First-principles data

Formula, Space group, Theory, net spin moment [μ_B/atom]
cubic FeLa3O, Pm-3m, GGA-PBEsol, 0.54
cubic TaRuBa2O6, Fm-3m, MN15-L, 0.10